Computed values

1. ordered Ta0.5Nb0.5VN2 (space group Pm, no. 6), ε_[100] = +1.5%, uniaxial: LDA average DOS within approximately ±0.4 eV of the Fermi level 0.178 states/eV per atom
2. Ti5HfN6 (space group P-31m, no. 162), at the lattice parameters of HfMo5N6: PBEsol average DOS within approximately ±0.4 eV of the Fermi level 0.595 states/eV per atom
3. HfZr5Ti4Si6 (space group Amm2), +1% biaxial strain in the (001) plane: revPBE average DOS within approximately ±0.4 eV of the Fermi level 0.612 states/eV per atom
4. ordered As2Se0.5S0.5 (space group P-3m1, no. 164): rev-vdW-DF2 average DOS within approximately ±0.4 eV of the Fermi level 0.385 states/eV per atom
5. TaMo2TiS8 (space group P3m1, no. 156): r²SCAN+rVV10 average DOS within approximately ±0.4 eV of the Fermi level 0.263 states/eV per atom
6. FeZnTe2 (space group P-4m2): PBE (remark: doubtful) average DOS within approximately ±0.4 eV of the Fermi level 0.738 states/eV per atom
7. MnIr (space group C2/m, no. 12), -0.75% biaxial strain parallel to (001): PBEsol average DOS within approximately ±0.4 eV of the Fermi level 0.933 states/eV per atom, maximum atom-resolved spin moment 2.455 Bohr magnetons, E_strain 2.398 meV per atom, ⟨σ∥⟩ (tension positive) -3.662 GPa
8. Nb2W2S7Se (space group Pm): PBE+D3(BJ) (remark: doubtful) average DOS within approximately ±0.4 eV of the Fermi level 0.449 states/eV per atom
9. Ti5TlS8 (space group C2/m, no. 12), +2.4% biaxial strain in (001), no Poisson relaxation: optB88-vdW average DOS within approximately ±0.4 eV of the Fermi level 0.703 states/eV per atom
10. ordered NbAs0.25P0.75 (space group C2, no. 5): LDA average DOS within approximately ±0.4 eV of the Fermi level 0.275 states/eV per atom
11. LaSb2 (space group Cmce, no. 64), +1.2% biaxial strain parallel to (001): PBEsol (remark: doubtful) average DOS within approximately ±0.4 eV of the Fermi level 0.422 states/eV per atom, E_strain 2.465 meV per atom
12. Zr10SiAsSb6 (space group P-31m), -1% uniaxial strain along [0001]: PBE average DOS within approximately ±0.4 eV of the Fermi level 0.481 states/eV per atom